Calculated properties

r2SCAN gives Ti4CN3 (R-3m) a net magnetization of 0.0 μB per atom.
r2SCAN predicts that lithium lanthanum selenide (LiLaSe2) (P2_1/c) has a net magnetization of 0.0 μB per atom.
r2SCAN gives zirconium platinum antimonide (Zr3Pt3Sb4) (I-43d) a net magnetization of 0.0 μB per atom.
r2SCAN gives Ti8V15O52(AsO4) (R3) a net magnetization of 0.0 μB per atom.
r2SCAN+rVV10 predicts that intermetallic Ba3Sn4Bi (I4/mcm) has a net magnetization of 0.0 μB per atom.
r2SCAN gives BiCuPtS3 (P212121) a net magnetization of 0.0 μB per atom.
HSE06 gives olivine-type CaMnSiO4 a net magnetization of 0.0 μB per atom.
r2SCAN predicts that tantalum oxide (Ta3O8) (Pmma) (remark: the magnetic order is undecided) has a net magnetization of 0.1 μB per atom.
r2SCAN+U gives Cd2FeSbO6 (R3) a net magnetization of 0.0 μB per atom.
r2SCAN0 predicts that strontium calcium zinc oxide (Sr4Ca11ZnO16) (I4/mmm) has a net magnetization of 0.0 μB per atom.
r2SCANh predicts that Ca16SnGe15O48 (P-1) has a net magnetization of 0.0 μB per atom.
r2SCAN gives Mo2Pd3 (I4/mmm) (remark: the magnetic order is undecided) a net magnetization of 0.0 μB per atom.
r2SCAN gives CuGaSeS (Cc) a net magnetization of 0.0 μB per atom.
r2SCAN predicts that lanthanum tin telluride (La2SnTe) (C2/c) has a net magnetization of 0.0 μB per atom.
HSE06 predicts that BaGe4O9 (C2) has a net magnetization of 0.0 μB per atom.
r2SCAN gives CaHfRu6B4 (Pmmm) a net magnetization of 0.0 μB per atom.
r2SCAN predicts that thulium silver molybdenum oxide (TmAgMo2O8) (P2/c) (remark: 4f moments left out) has a net magnetization of 0.0 μB per atom.
HSE06 predicts that ScB3O6 (Ibam) has a net magnetization of 0.0 μB per atom.
r2SCAN gives silver bismuth copper oxide (Ag2BiCuO4) (P1) a net magnetization of 0.0 μB per atom.
r2SCAN+rVV10 gives intermetallic Pb3Sn (P-4m2) a net magnetization of 0.0 μB per atom.
r2SCANh predicts that copper titanium sulfide (Cu4TiS4) (I-42m) has a net magnetization of 0.0 μB per atom.
r2SCAN gives V2SiO7 (Pa-3) a net magnetization of 0.0 μB per atom.
r2SCAN gives magnesium hafnium oxide (Mg2HfO4) (P4_122) a net magnetization of 0.0 μB per atom.
r2SCAN gives Gd4NiTe2 (Pnma) a net magnetization of 4.4 μB per atom.